Simulation summary

formula, symmetry, functional, result
(310)-oriented Ti4Ga5Al surface, "P4/m, no. 83", r²SCAN, work function φ 4.2 eV
(105)-oriented Fe3Co7 surface, "P4/mmm, no. 123", r²SCAN+rVV10, work function φ 5.0 eV
Mg3WN4, "Pmn2_1, no. 31", time-dependent r²SCAN, TDDFT principal electron energy-loss peak position 19.3 eV
MgZnTeSe, P3m1, r²SCAN, "κL along the highest-κ direction at 300 K (r2SCAN, BTE) 14.95 W/m·K"